DFT results

C substituting for Si at the coincidence interface of B20 CoSi(001) with O-terminated α-quartz SiO2(0001), substituting on the most open Si site, one solute atom per 1.54 nm², matched at 8:7 surface cells, rotated by 0°, SiO2 strained by 2.9% and 1.8% / DFT (r2SCAN) (remark: not checked against measurements; an idealized interface, with no sites tried inside the SiO2; the partner has distorted; the host has moments that may be an artifact; the interface was relaxed in a higher electronic state; the solute relaxes over 1 Å off that site) / segregation energy from substitutional solution in the CoSi bulk (negative when the solute is bound): -2.04 eV
S substituting for Si at the coincidence interface of B20 CoSi(001) with Ta-terminated WC-type TaN(0001), substitutional solute on the Si sublattice at 1.3 Å from the interfacial plane, 1.54 nm² per solute, 8:21 supercell matching, rotation 0°, in-plane strain in TaN of -0.5% and -1.5% / DFT (r2SCAN) (remark: not checked against measurements; an idealized interface, with no sites tried inside the TaN; the host has moments that may be an artifact; the interface was relaxed in a higher electronic state) / segregation energy from substitutional solution in the CoSi bulk (negative when the solute is bound): -1.91 eV
B substituting for Si at the coincidence interface of B20 CoSi(001) with Ti-terminated TiN(111), substituting on the most open Si site, one solute atom per 1.15 nm², matched at 6:15 surface cells, rotated by 0°, TiN strained by 1.5% and -2.4% / DFT (r2SCAN) (remark: not checked against measurements; an idealized interface, with no sites tried inside the TiN; the host has moments that may be an artifact; the interface was relaxed in a higher electronic state) / segregation energy from substitutional solution in the CoSi bulk (negative when the solute is bound): -0.12 eV
Co substituting for Si at the coincidence interface of B20 CoSi(001) with two sheets of graphene, 0.77 nm² of interface per antisite defect, lattices rotated 15° and matched at 4:15 surface cells, imposed graphene strains 0.8% and -3% / RPBE+D4 (remark: not checked against measurements; an idealized interface, with no sites tried inside the graphene; the interface was relaxed in a higher electronic state) / min E_seg vs. substitutional solute in bulk CoSi (E_seg < 0: segregation favored): -0.50 eV
Co substituting for Si at the coincidence interface of B20 CoSi(001) with Ru(0001), substituting on the most compressed Si site, one antisite atom per 0.96 nm², matched at 5:15 surface cells, rotated by 11.6°, Ru strained by 2.5% and -1.4% / DFT (r2SCAN) (remark: not checked against measurements; an idealized interface, with no sites tried inside the Ru; the host has moments that may be an artifact; the interface was relaxed in a higher electronic state) / segregation energy from substitutional solution in the CoSi bulk (negative when the solute is bound): -0.27 eV
Co substituting for Si at the coincidence interface of B20 CoSi(001) with bcc Ta(110), substituting on the most compressed Si site, one antisite atom per 1.15 nm², matched at 6:15 surface cells, rotated by 1°, Ta strained by 2.7% and -3.2% / DFT (r2SCAN) (remark: not checked against measurements; an idealized interface, with no sites tried inside the Ta; a lower structure may exist; the host has moments that may be an artifact; the interface was relaxed in a higher electronic state) / segregation energy from substitutional solution in the CoSi bulk (negative when the solute is bound): -0.19 eV
Si substituting for Co at the coincidence interface of B20 CoSi(001) with Ti(0001), substituting for Co 1.1 Å from the interface plane, towards the Ti, one antisite atom per 1.15 nm², matched at 6:15 surface cells, rotated by 0°, Ti strained by 3.4% and -0.5% / DFT (r2SCAN) (remark: not checked against measurements; an idealized interface, with no sites tried inside the Ti; the partner has distorted; may not be fully relaxed; the host has moments that may be an artifact; the interface was relaxed in a higher electronic state; an atom of the other material was displaced; the antisite atom relaxes over 1 Å off that site) / segregation energy from substitutional solution in the CoSi bulk (negative when the solute is bound): -4.16 eV